First-principles data

Within LDA+SOC, a sheet of UO2F2 (R-3m) (N = 2 layers) is found to have an ionization potential (IP) of 8.9 eV.
A sheet of Ti2VSn2S10 (C2/m) (layer number N = 1) was studied in r2SCAN+D3(BJ), where its average nearest-neighbor distance equals 2.417 Å, its vertical height h between the lowest and highest atoms equals 3.180 Å, its cell parameter a equals 3.518 Å and its lattice constant b equals 30.28 Å.
The (11-20) surface of Mg4Au3Cu (R-3m) (11.4 Å thick film) was studied in PBEsol, where its electron work function equals 4.1 eV.
Within r2SCAN, SrAlInGe2O8 (P3) (remark: doubtful: the cell and its end members may not have kept one structure) is found to have a mixing enthalpy with respect to P-3 SrAl2Ge2O8 and P-3 SrIn2Ge2O8 of 26.65 meV/atom.
The (11-20) surface of SrBeAsH (P3m1) (4.0 Å thick film) was studied in LDA, where its ionization potential (IP) equals 4.4 eV.
A neutral Rh-on-Mo antisite in MgMoRh2 (P4/mmm) (32-atom cell) was studied in HSE06, where its average DOS within approximately ±0.4 eV of the Fermi level equals 0.481 states/eV per atom.
Within r2SCAN, the As_i^{×} defect in ZrPdAs (P31m) (27-atom supercell) is found to have an average DOS within approximately ±0.4 eV of the Fermi level of 0.444 states/eV per atom.
Within PBEsol, the (100) surface of YCu2Ga2 (P4/nmm) (8.1 Å thick film) is found to have a surface energy per unit area of 1.5 J m⁻².
The (110) surface of MgTm (Pm-3m) (5.4 Å thick film) was studied in PBEsol, where its electron work function equals 3.4 eV.
Within HSEsol, the (100) surface of In4GaP4As (Imm2) (8.2 Å thick film) is found to have a computed direct band gap of 1.770 eV.
Within PBEsol, Ti2Nb3N5 (C2/m) (remark: without LO-TO splitting) is found to have a highest-frequency Γ mode without LO–TO splitting of 589 cm^-1.
A neutral Al vacancy in In2AlN3 (P63mc) (48-atom cell) was studied in DD-RSH-CAM, where its computed widest band gap in the vicinity of the Fermi level equals 1.673 eV, its computed gap between the highest occupied and lowest unoccupied levels equals 1.673 eV, its net spin magnetisation per cell equals 3 Bohr magnetons and its largest local spin magnetic moment μ_spin equals 0.762 Bohr magnetons.
Within r2SCAN, Mn3Se4Te2 (P3m1) is found to have an average DOS within approximately ±0.4 eV of the Fermi level of 0.342 states/eV per atom, a spin polarization P close to the Fermi level of 70.35 % and a largest local spin magnetic moment μ_spin of 3.570 Bohr magnetons.
Within r2SCAN+SOC, the Mo_V defect in Y2VIr3 (R-3m) (sublattice concentration 1/4) is found to have a substitutional energy of 0.7 eV.
Within r2SCAN, a neutral Ru-on-Sr antisite in Sr2ScRuO6 (R-3) (30-atom cell) (remark: not the ground state; doubtful) is found to have a net spin magnetisation per cell of 7 Bohr magnetons.
Within PBEsol, the Cl_Se defect (site 2 of 2) in Hg4S3Se (P3m1) (sublattice concentration 1/6) (remark: doubtful) is found to have a substitutional energy of -0.4 eV.
Within LDA, the (001) surface of TiWO3 (C2/m) (13.3 Å film) is found to have an average DOS within approximately ±0.2 eV of the Fermi level of 0.629 states/eV per atom.
Within HSE06, MoNi2Zn (P4/mmm) is found to have an average DOS within approximately ±0.2 eV of the Fermi level of 0.497 states/eV per atom and a Fermi-surface average of vF of 4.916 10⁵ m/s.
Sc5Ru4Ga (P4/mmm) was studied in r2SCAN, where its cell volume per atom equals 17 Å³ per atom.
The (11-20) surface of Y2N (R-3m) (8.7 Å thick film) was studied in r2SCAN, where its electron work function equals 3.1 eV.
Within PBEsol, Sc8PdCu2 (C2/m) is found to have a computed E_gap of 0.0 eV.
The (010) surface of AgTl3Te2 (P21/c) (11.1 Å thick film) was studied in r2SCAN (remark: doubtful: it includes the strain energy of another functional's geometry), where its surface energy per unit area equals 0.3 J m⁻².
Within PET-OMat-S (machine-learned potential), CoPtNi2 (I4/mmm) is found to have a compression modulus of 178 GPa.
The V_Ti^{×} defect (site 2 of 3) in H2Ti6O13 (C2/m) (42-atom supercell) was studied in SOGGA11-X (remark: doubtful: a hybrid seldom loses a moment, so this one has probably kept a false state from its start), where its computed widest band gap in the vicinity of the Fermi level equals 4.022 eV, its computed gap between the highest occupied and lowest unoccupied levels equals 4.022 eV, its net spin magnetisation per cell equals 0.000 Bohr magnetons and its largest local spin magnetic moment μ_spin equals 0.730 Bohr magnetons.